Computed values

Task: estimate the GFN1-xTB (tight binding) result for a neutral Ti interstitial in 1T-TiS2 (P-3m1) (27-atom cell) (remark: doubtful: it relaxed to a cell whose proportions differ from the given one's by over 8%).
Answer: mean density of states in a window of roughly ±0.4 eV centred on EF 0.933 states/eV per atom

Q: What does GGA-PBEsol give for Ti2CrN3 (P-3m1)?
A: The mean density of states in a window of roughly ±0.4 eV centred on EF is 0.480 states/eV per atom, the spin polarisation in the vicinity of the Fermi level is 10.56 % and the max. atomic spin moment ms is 2.038 Bohr magnetons.

Task: estimate the PBE+D3(BJ) result for a neutral S-on-Mo antisite (site 1 of 2) in TiMo2TaS8 (Pmm2) (24-atom cell).
Answer: mean density of states in a window of roughly ±0.4 eV centred on EF 0.459 states/eV per atom

Q: What does AM05 give for a neutral Si vacancy (VSi) (next to 1 C) in CSi3 (P3m1) (periodic cell with 36 atoms)?
A: The mean density of states in a window of roughly ±0.4 eV centred on EF is 0.140 states/eV per atom.

Task: estimate the r2SCAN meta-GGA result for neutral B in an interstitial position (B_i) in hcp copper (periodic cell with 36 atoms).
Answer: mean density of states in a window of roughly ±0.4 eV centred on EF 0.303 states/eV per atom

Q: What does GGA-PBEsol give for neutral interstitial Fe (Fe_i) in MnFeTi2O6 (R3) (periodic cell with 40 atoms) (remark: not the ground state)?
A: The mean density of states in a window of roughly ±0.4 eV centred on EF is 0.386 states/eV per atom, the spin polarisation in the vicinity of the Fermi level is -71.06 %, the cell spin magnetic moment is 38 Bohr magnetons and the max. atomic spin moment ms is 3.717 Bohr magnetons.

Q: What does GGA-PBEsol give for Co3Pt2Ni3 (Pmmm)?
A: The mean density of states in a window of roughly ±0.4 eV centred on EF is 1.240 states/eV per atom, the spin polarisation in the vicinity of the Fermi level is -59.17 % and the max. atomic spin moment ms is 1.839 Bohr magnetons.

Q: What does r2SCAN meta-GGA give for Co3NiO6 (R3)?
A: The mean density of states in a window of roughly ±0.4 eV centred on EF is 0.333 states/eV per atom, the spin polarisation in the vicinity of the Fermi level is 81.70 % and the max. atomic spin moment ms is 1.143 Bohr magnetons.